First-principles data

Pb2Pd2U [I4/mmm] by r²SCAN -> computed band gap 0.00 eV
CuF6La [R-3m] by BLYP -> computed band gap 0.00 eV
GeNi4TiZn2 [P4/mmm], P4/mmm order with 100% unlike pairs by HSE -> computed band gap 0.00 eV
F6GeLiRb [P312], +2% biaxial strain in the (11-20) plane by rSCAN -> computed band gap 7.07 eV
ε-dititanium nitride [P4_2/mnm], +1.2% biaxial strain in the (110) plane by GGA-PBEsol -> computed band gap 0.00 eV
SrLi2Pd [Cmcm] by GGA-PBEsol -> computed band gap 0.00 eV
LaMnO6Sb [P312], +2% biaxial strain in the (0001) plane, other dimensions held by HISS -> computed band gap 4.54 eV
C2N4O4S3 [C2/c], -3% biaxial strain in the (001) plane, other dimensions held by DD-r2SCANH -> computed band gap 3.82 eV
CoNb3Ni2Si3 [P3m1], -0.5% biaxial strain in the (0001) plane by r²SCAN -> computed band gap 0.00 eV
SSe5Sn2Zr [P3m1] by HSE -> computed band gap 1.28 eV
Au2BiNi6SbSn4 [P1] by N12 -> computed band gap 0.00 eV
AlRu2Y3 [P4/mmm] by WC -> computed band gap 0.00 eV